[DFT (r2SCAN)] zinc-blende GaP, interstitial copper atom: Bader charge of the Cu atom (defect charge +1) = 0.36 e, Bader charge of the Cu atom (defect charge 0) = 0.20 e
[transition-state theory on rev-vdW-DF2//r2SCAN+rVV10] clean (0001) facet of Ru, reaction Hf(OtBu)4 → C16H35HfO4* + H* (by C-H scission; Hf(OtBu)4 = tetrakis(tert-butoxo)hafnium) at a full inhibitor layer of bis(dimethylamino)dimethylsilane (bound by SiMe2(NMe2)2 → SiC6H17N2* + ½ H2; 1.9 per nm²), less one molecule per cell,, surface cell area 1.57 nm², p = 10 Pa (remark: not checked against measurements; assumes that the H is carried off; with estimated vibrations): log10 of the net rate per site in s⁻¹, ignoring competing reactions (150 °C) = 0.9, log10 of the net rate per site in s⁻¹, ignoring competing reactions (250 °C) = -0.4, log10 of the net rate per site in s⁻¹, ignoring competing reactions (350 °C) = -1.2
[r2SCAN+rVV10] amorphous HfO2 with 6.7 OH/nm², reaction O-H* + HfCp2Me2 → O-Hf(C5H5)2Me* + CH4 (HfCp2Me2 = bis(cyclopentadienyl)dimethylhafnium), 1.19 nm² supercell (remark: one patch of a glass that a learned potential made): Bader charge of the reacting O atom at the transition state = -1.31 e, Bader charge of the reacting H atom at the transition state = 0.50 e, Bader charge of the reacting Hf atom at the transition state = 2.24 e, Bader charge of the reacting C atom at the transition state = -0.43 e
[ωB97M-V/SMD//B3LYP-D4] aqueous oxidation of the Si-Si bond of SiH2(OH)-Si(GeH3)3 (a cluster model of SiGe) by peracetic acid, microsolvated by 3 additional H2O, c(etchant) = 1 mol/L, oxidation in multiple steps (remark: this method missed its lab check; the change with temperature is unreliable): Gibbs energy barrier at 80 °C (largest rise from the reactants or any minimum reached first) = 92.0 kJ/mol, log10 of the Eyring rate per bond in s⁻¹ (80 °C, 1 mol/L of etchant) = -0.7